DFT results

With PBEsol on HSE06 geometries, we obtain for a complex of a germanium atom occupying an aluminum lattice site and a nitrogen-site vacancy in wurtzite aluminium nitride [P6₃mc, No. 186] (charge -1, spin 1/2, about Cs symmetry, nucleus: N with 3 Al at 1.87 to 1.90 Å and 1 Ge at 2.01 Å, 4.37 Å from the atom with the most spin, mean of 2 alike) (remark: this charge is never the stable one) an a_iso(¹⁴N) of 10.7 MHz, a dipolar hyperfine coupling T of ¹⁴N (A∥ = A_iso + 2T) of 1.09 MHz, a ¹⁴N nuclear quadrupole coupling constant of 1.25 MHz and an integrated spin magnetization in the atom's Voronoi volume of 0.025 electrons.
Calculations on Si on B's site next to interstitial H in h-BN [P63/mmc] (at the measured lattice, charge +1, spin 1/2, about Cs symmetry, nucleus: N with 2 B at 1.43 to 1.44 Å and 1 Si at 1.69 Å, 1.69 Å from the atom with the most spin, mean of 2 alike) with HSE06 (remark: this charge is never the stable one) yield an a_iso(¹⁴N) of 14.5 MHz, a dipolar hyperfine coupling T of ¹⁴N (A∥ = A_iso + 2T) of 3.10 MHz, a ¹⁴N nuclear quadrupole coupling constant of -1.36 MHz, an electric field gradient asymmetry parameter of 0.33, an integrated spin magnetization in the atom's Voronoi volume of 0.054 electrons and a N_s↑ − N_s↓ in the atom's PAW sphere of 0.005 electrons.